Simulation summary

r2SCAN meta-GGA gives a Ga atom (bonded to 5 O; 3.27 Å from the defect) at an O vacancy (charge +2; the missing O was bonded to 3 Ga; nearest metals Ga at 1.7 Å, Ga at 2.0 Å, Ga at 2.8 Å, Ga at 3.3 Å and Ga at 3.3 Å) in amorphous-phase Ga2O3 (remark: such values missed their lab check; a learned potential made the glass; includes a lasting rearrangement of the glass) a NQCC C_Q for Ga-71 of 22.6 MHz and an EFG tensor asymmetry of 0.38.

a mean-field microkinetic model on r2SCAN+rVV10//rev-vdW-DF2 (worse than guessing on published processes) gives Mo thermal ALD on Mo(111) with a MoCp2H2–O3–H2 pulsing sequence (doses: 10 Pa for 2 s then 100 Pa for 10 s then 100 Pa for 10 s, with 5 s purges) (remark: this model missed its lab check; the precursor already loosens a ligand as it lands; the model has no sink for the precursor's carbon, so any that stays limits growth; no sign that the precursor is stable; saturation is unsure, as dense layers rebuild the surface) an atomic layer deposition window, upper temperature (scanned 50–400 °C) of 400 °C.

r2SCAN meta-GGA predicts that an O atom (bonded to 1 In and 2 Ga; 3.39 Å from the defect) at an O vacancy (charge +2; the missing O was bonded to 2 In and 2 Ga; nearest metals Ga at 1.7 Å, Ga at 2.2 Å, In at 2.5 Å, In at 2.9 Å and Ga at 3.1 Å) in In-Ga-O in the amorphous phase (In:Ga at. ratio 1:5) (remark: not checked against measurements; a learned potential made the glass; includes a lasting rearrangement of the glass; without the cell's charged background, about 0.2 eV higher per unit of positive charge; with the core hole its sign may differ) has an initial-state O 1s core-level shift (CLS) from the mean O binding energy in the defect-free film of -0.20 eV and an initial-state ΔBE(O 1s) vs. the same atom without the defect of -0.47 eV.

r2SCAN ΔSCF on r2SCAN+rVV10 geometries predicts that an F atom (bonded to Ta of the surface; one of 4 alike) of reacted SF4 (split into S (on Ta) and 4 × F (on Ta)) on distorted, bare (100) slab of cubic TaN (coverage 0.65 per nm²) (remark: not checked against measurements; the thin slab distorts; the surface is metastable, as it has a lower form; the slab is probably too thin, so it may be 0.4 eV off; other products may be lower) has a ΔE_B(F 1s) + Φ(adsorbate-free surface), relative to the average over 4 F bonded to S in gaseous SF4 of -6.48 eV, an initial-state part of the F 1s shift (relative to F bonded to S in gaseous SF4, a mean over 4 such atoms, after adding the adsorbate-free surface's work function) of -3.29 eV and a final-state (screening) part of the F 1s shift (relative to F bonded to S in gaseous SF4, a mean over 4 such atoms, after adding the adsorbate-free surface's work function) of -3.19 eV.

optB88-vdW on rev-vdW-DF2 geometries gives an ordered monolayer of the carboxylic acid C3H6O2 (R-COOH → RCOO* + H*, R = ethyl, H* on a surface anion) on clean GaN(10-10) surface (2.43 molecules per nm², 2 per cell) (remark: not checked against measurements) an average reaction energy per adsorbate (uncoated surface and gas as reference, negative = favourable) of -3.71 eV.

r2SCAN meta-GGA predicts that an O atom (bonded to 2 In, 1 Ga and 1 Zn; 2.65 Å from the defect) at an O vacancy with one H 2.5 Å away (charge -1; as H on metal; the missing O was bonded to 2 In and 2 Zn; the metals nearest to the vacant site are In at 1.7 Å, Zn at 1.8 Å, In at 2.1 Å, Zn at 2.3 Å and Ga at 3.4 Å) in amorphous InGaZnO4 of low density (5.24 g/cm³) (remark: such values missed their lab check; a learned potential made the glass; it may ionize in a larger cell; metals trap two of the electrons, and in HSE06 such forms are almost never as stable as charge +1; the sign means little, as η is near 1) has a ¹⁷O NMR quadrupolar coupling parameter C_Q of -2.03 MHz and an EFG tensor asymmetry of 0.92.

DD-PBE0 + transition-state theory with r2SCAN prefactors gives O-site vacancy in amorphous quaternary In–Sn–Zn–O, In:Sn:Zn = 1:1:1 (mean over sites) (remark: a learned potential made the glass; not checked against measurements; only 9 of 24 sites gave a value; in r2SCAN it would probably ionise first at most sites; a larger cell would probably lower r2SCAN's barrier at most sites) a base-10 logarithm of the transition-state-theory rate (per second) for the lowest-barrier vacancy hop, q = 0, 100 °C of -7.5, a base-10 logarithm of the transition-state-theory rate (per second) for the lowest-barrier vacancy hop, q = 0, 250 °C of -1.4 and a base-10 logarithm of the transition-state-theory rate (per second) for the lowest-barrier vacancy hop, q = 0, 400 °C of 2.0.

ωB97M-V/SMD//B3LYP-D4 with no outer waters gives aqueous [Ba(C3H2O4)(OH)(H2O)5]⁻ (distorted capped trigonal prismatic, singlet, ligand bound by 1 carboxyl O; ligand, in any protonation state: malonate) an intrinsic atomic orbital (IAO) charge of the Ba atom of 1.84 e, a malonate ligand IAO charge of -1.74 e, a mean IAO charge of the aqua ligands of -0.03 e, an intrinsic atomic orbital (IAO) charge of the hydroxo ligand of -0.97 e and a maximum hydrogen IAO charge of 0.422 e.

r2SCAN+rVV10 predicts that the band of the rock of CH3 bonded to N (mixed with the antisymmetric N-C stretch of CH3 bonded to N; the 3rd highest in wavenumber of 3 such; 6 modes per cell) at the reacting site after the step La-O-H* + Hf(NMe2)4 → La-O-Hf(NMe2)3* + HNMe2 (earlier: LaCp3 binds at O-H and loses Cp as CpH, then H2O replaces the grafted group's Cp with OH, releasing CpH (twice)) on OH-terminated α-cristobalite SiO2(101) with 4.9 single Si-OH groups per nm² (1.6 nm² cell) (remark: such values missed their lab check in r2SCAN+rVV10; other bonds also changed, which the equation doesn't show; the product may have lower forms) has a lowest harmonic normal-mode frequency within the band of 1074 cm^-1, a harmonic wavenumber of the highest mode in the band of 1104 cm^-1, a harmonic wavenumber for polarization perpendicular to the surface of 1076 cm^-1 and an infrared absorption wavenumber (harmonic approx., in-plane field) of 1081 cm^-1.

DD-RSH-CAM predicts that Ir substituting for Al in ordered Ga0.25Al0.75P (P-43m) (an ordered alloy) has a PL FWHM (300 K, electron capture, initial charge +1) of 0.25 eV.

r2SCAN+SOC + Boltzmann transport gives Au2Ca (Imma) (remark: the same calculation in r2SCAN missed its lab check) an electrical resistivity due to phonon scattering at 295 K, current along a of 10.2 micro-ohm cm, a phonon-limited electrical resistivity along b at 295 K of 18.9 micro-ohm cm, a ρ_ph along the c axis at 295 K of 12.9 micro-ohm cm and an orientationally averaged phonon-limited resistivity at 295 K of 13.1 micro-ohm cm.

DD-r2SCAN + one-dimensional multiphonon theory with HSE06 coupling gives As on Al's site in wurtzite AlN (P63mc) (net spin 1 μB at charge +1 and 0 μB at charge 0) (remark: one charge is never the lowest (negative U); one vibration describes it poorly; depends on where the coupling is taken; such values missed their lab check badly, and real capture can be far faster) a direct MPE hole capture cross section at 300 K (initial charge 0) of 7.8e-23 cm².

PBEsol on HSE06 geometries predicts that a H–Zr defect pair (H_{i}–Zr_{Al}) in sapphire (Al2O3) (charge +1, spin 1/2, about C1 symmetry, nucleus: O with 4 Al at 1.88 to 1.99 Å and 1 H at 2.15 Å, 2.15 Å from the atom with the most spin) (remark: this charge is never the stable one) has an isotropic hyperfine parameter a for ¹⁷O of -14.5 MHz, an anisotropic ¹⁷O hyperfine coupling constant b (A∥ = a + 2b) of -6.15 MHz, a C_Q(¹⁷O) of 1.90 MHz and a Voronoi atomic spin population ρ of 0.035 electrons.

optB88-vdW//rev-vdW-DF2 predicts that SiHCl3* dissociation to SiCl3* + H* on the (112) face of Si-terminated tetragonal MoSi2 carrying 8.1 CO per nm² (1.24 nm² cell) (remark: the same calculation in rev-vdW-DF2 missed its lab check on clean surfaces' barriers; the layer has a lower arrangement that the search missed; the surface itself rearranges; counts from the reactant's rearranged layer; the top may be too high, as its layer is in a higher form than the reactant's; may include a further rebuilding of the surface; any barrier to entering the layer is left out; only an estimate, as no saddle converged) has an E_TS relative to the gas-phase reactant of 0.18 eV.

r2SCAN+rVV10 predicts that one N atom on free-standing bicrystalline graphene with a 21.8° misorientation (pentagon-heptagon tilt boundary) (remark: barely checked against measurements) has a binding energy at the most stable site (relative to the free atom, positive if bound) of 2.13 eV, an energy relative to ½ N2, at its deepest site of 2.65 eV and a ΔE vs a pristine-sheet adatom (deepest site) of -1.67 eV.

RPBE + transition-state theory with a kT/h prefactor predicts that a gallium dangling bond back-bonded to three nitrogen atoms near the interface of SiO2 on polar Al0.25Ga0.75N faces (0.6 Å into the Al0.25Ga0.75N from interface 1, the metal face, (0001), of Al0.25Ga0.75N against SiO2, total charge 0, reaction: among the atoms of Ga-H + HF, a step that breaks Ga-H and F-H and forms Al-F and H-H) (remark: one path at one site in one model; a more direct path may be much lower; an end point may not be fully relaxed; not checked against measurements) has a base-10 logarithm of the reverse rate constant (s⁻¹) including zero-point energy at 125 °C of 3.8 and a base-10 logarithm of the reverse rate constant (s⁻¹) including zero-point energy at 400 °C of 7.8.

r2SCAN on HSE06 geometries predicts that Ir substituting for Si in β-Si3N4 (charge -1, spin 1, about Cs symmetry) (remark: the ground state is unsure) has a spin population summed over all Ir atoms of 1.16 electrons, a spin population summed over all N atoms of 0.70 electrons and a spin population summed over all Si atoms of 0.14 electrons.

r2SCAN on HSE06 geometries gives Y substituting for Zr in baddeleyite (ZrO2) (charge 0, spin 1/2, about C1 symmetry, nucleus: O with 3 Zr at 2.05 to 2.16 Å, 2.7 Å from the atom with the most spin) (remark: a lower, rearranged state exists) a C_Q(¹⁷O) of -0.65 MHz and a Voronoi atomic spin population ρ of 0.043 electrons.

r2SCAN on PBEsol geometries predicts that randomly distributed Ga_W substitutional defects in W (Im-3m) (3.0 per 100 lattice sites) has a Fermi-level DOS per atom of 0.39 states/(eV atom).

DFT (PBEsol) gives t-phase ZrO2 (space group P42/nmc) with 3.12 cation% Si and 3.12 cation% Ti (stress-free, one quasi-random Zr30SiTiO64 cell) (remark: the same calculation in r2SCAN+rVV10 missed its lab check; the polar phase is strongly distorted) a relative energy (polar Pca2_1 phase = 0) of -14.9 meV per formula unit.

r2SCAN+rVV10 predicts that an MFM capacitor of tetragonal (P4mm) PbZr0.5Ti0.5O3 (001) with its Ir-terminated IrAl(001) top and bottom electrodes shorted (16 cation planes thick, ending in (Zr,Ti)O2 below and PbO above, ordered alloy, CsCl-type IrAl strained to fit the film, abrupt single-domain model, polarized toward the top interface) (remark: not checked against measurements; the electrode is strained by up to 5.7%; sensitive to the k-mesh) has an electric flux density at the center of the film of 84.6 μC/cm2.

r2SCAN meta-GGA predicts that rocksalt-structured AlN with 12.5% of its cation sites taken by Li and 12.5% by P (stress-free, one quasi-random Al36Li6P6N48 cell) (remark: the same calculation in HSE06 missed its lab check) has a calculated band gap (counting any defect levels) of 2.3 eV.

transition-state theory with Eckart tunneling on ωB97M-V//ωB97X-D3(BJ) gives the gas-phase ligand exchange Pt(MeCp)(CH3)3 + Al(C2H5)3 → Pt(C2H5)(MeCp)(CH3)2 + Al(C2H5)2(CH3) (remark: not checked against measurements; a lower saddle may exist) a decadic logarithm of the reaction rate constant in cm³ per molecule per second at 100 °C in the high-pressure limit of -28.2, a decadic logarithm of the reaction rate constant in cm³ per molecule per second at 200 °C in the high-pressure limit of -25.9, a decadic logarithm of the reaction rate constant in cm³ per molecule per second at 300 °C in the high-pressure limit of -24.4 and a decadic logarithm of the reaction rate constant in cm³ per molecule per second at 400 °C in the high-pressure limit of -23.3.

r2SCAN meta-GGA gives Zn2SnO4 (P4122) with Ge on 12.5% of the Zn sites (3.1×10²¹ cm⁻³) (periodic array of neutral dopants, site beside 4 O, at the undoped r2SCAN lattice, site symmetry 2) (remark: not checked against measurements; another form is close in energy, and other methods may prefer it) a c-axis lattice strain upon cell relaxation of 1.180 %, a stress-free strain perpendicular to c of 0.700 %, a doping-induced linear strain coefficient β (ε = βN) of 2.79 Å³ and a calculated band gap change due to dopant-induced lattice strain alone of -0.117 eV.

optB86b-vdW gives a parallel bilayer of MgBr2 on GaSe midway between AbbA BcA and AbbA CaB stacking (sites lettered from the bottom, anions in capitals, strained to a common lattice) (remark: not checked against measurements) a potential step (top vacuum minus bottom vacuum) of 107.3 mV.

DD-RSH-CAM gives an Ar interstitial in ordered GeSe0.75S0.25 (P-1) (an ordered alloy) (remark: this charge state isn't settled) a nearest-neighbour Ar–Ge distance, charge state -2 of 2.88 angstrom.

BEEF-vdW on rev-vdW-DF2 geometries predicts that an ordered monolayer of the sulfonic acid C12H26O3S (R-SO3H → RSO3* + ½ H2, R = dodecyl) on pristine (111) facet of Ir (remark: not checked against measurements; a thicker slab probably binds a little more strongly; a small difference, which magnifies errors) has a differential reaction energy per molecule from 3.93 to 4.49 molecules/nm² (negative = favorable) of -0.8 eV and a differential reaction energy per molecule from 4.49 to 5.24 molecules/nm² (negative = favorable) of 1.2 eV.

harmonic transition-state theory on rev-vdW-DF2 predicts that the splitting of surface-bound Si3H8 into surface-bound SiH3SiHSiH3 and H on the Co/Si-terminated (100) face of CoSi already carrying 8.5 adsorbed chlorine atoms per square nanometer (1.17 nm² cell) (remark: this method missed its lab check on clean surfaces' barriers; the surface itself rearranges; it may split as it lands; the layer rearranges into a higher form than its reference, and a lower one may exist; the barrier may be too low, as DFT didn't follow the whole path) has a log10 k_f(200 °C) in s⁻¹ of -3.7, a log10 k_f(300 °C) in s⁻¹ of -1.2 and a log10 k_f(400 °C) in s⁻¹ of 0.5.

r2SCAN+rVV10 predicts that the reaction S-S + H2O → S-OH + H-S of one molecule with one S-S bond in amorphous GeS2 (at one 2.06 Å bond picked for a low transition state, with the attacked S bonded to 1 S and 1 Ge, and the leaving S to 1 S and 1 Ge at an angle of 100° to the bond, in the product) (remark: a learned potential made the glass) has a distance of the leaving S from the S under attack of 3.49 angstrom, a d(S–O) between the attacked atom and the O from the molecule of 1.64 angstrom, a separation of the migrating hydrogen from the molecule-derived oxygen of 4.00 angstrom and a d(S_leaving–H_transferred) of 1.35 angstrom.

rev-vdW-DF2 predicts that atomic F coadsorbed with a pre-existing Si adlayer (14.5 atoms nm⁻²) on Si-terminated tetragonal WSi2(112) (1.24 nm² cell) (remark: the surface itself rearranges; the search may have missed a lower arrangement of the layer) has a shortest interfacial F–Si bond, adsorbate F to surface Si of 1.63 angstrom.

TASK on r2SCAN geometries gives Sb-doped GaAs (F-43m, 3.4×10²⁰ cm⁻³, 1.56% of As sites substituted) (periodic array of neutral dopants, at the undoped r2SCAN lattice, no spin-orbit coupling) (remark: not checked against measurements) a calculated energy gap of the pure host crystal of 1.543 eV and a calculated HOMO–LUMO gap of the doped supercell over the sampled k-points of 1.529 eV.

RPBE//rev-vdW-DF2 gives the reaction Rh(CH2CHCHCH2)(Cp)* + O* → Rh(Cp)* + CH2CHCH(CH2)O* on Rh(100) (remark: this method puts whole depositions too far uphill; an adsorbate's ring lies on the surface, and has nearly left its metal) an energy change of the surface reaction, each species adsorbed on its own of -0.46 eV.